Formula; Symmetry; Case; Theory; d_min(Sn–Sn) [Å]; Closest Sn···Si contact [Å]; Closest Sn···Ni contact [Å]; d_min(Si–Si) [Å]; Closest Si···Ni contact [Å]; d_min(Ni–Ni) [Å]
NiSi; Pnma; randomly placed Sn atoms on Si sites, 12.0 per 100 lattice sites, or 24% of the Si sites; DFT (PBEsol); 2.90; 2.71; 2.41; 2.49; 2.19; 2.43